{"formula": "amorphous gallium-zinc oxide (5:1 Ga:Zn)", "case": "Ga atom (bonded to 5 O; 3.99 Å from the defect) at interstitial H (charge -1; as a hydroxyl; nearest metals Ga at 2.4 Å, Ga at 2.5 Å, Ga at 2.9 Å, Ga at 3.0 Å and Ga at 3.2 Å)", "xc": "LAK on r2SCAN geometries", "remark": "such values missed their lab check; a learned potential made the glass; metals trap two of the electrons; includes a lasting rearrangement of the glass", "NQCC C_Q for Ga-71 [MHz]": -16.9}
{"formula": "amorphous gallium-zinc oxide (2:1 Ga:Zn)", "case": "Ga atom (with a share of the trapped electrons; neighbours O at 1.81, 1.96 and 1.99 Å; nearest metal Ga at 2.59 Å; 1.46 Å from the defect) at an O vacancy with one H 2.8 Å away (charge -1; as H on metal; the missing O was bonded to 2 Ga and 1 Zn; the metals nearest to the vacant site are Ga at 1.5 Å, Ga at 1.5 Å, Zn at 2.6 Å, Ga at 3.5 Å and Zn at 3.5 Å)", "xc": "r²SCAN", "remark": "such values missed their lab check; a learned potential made the glass; metals trap two of the electrons", "NQCC C_Q for Ga-71 [MHz]": -30.9, "quadrupolar asymmetry parameter η_Q": 0.34}
{"formula": "am-Ga₂O₃", "case": "Ga atom (bonded to 4 O; 3.16 Å from the defect) at interstitial H (charge -1; as H on metal; nearest metals Ga at 1.5 Å, Ga at 2.4 Å, Ga at 3.1 Å, Ga at 3.2 Å and Ga at 3.3 Å)", "xc": "LAK on r2SCAN geometries", "remark": "such values missed their lab check; a learned potential made the glass; usually not the lowest form at this charge", "NQCC C_Q for Ga-71 [MHz]": -13.6}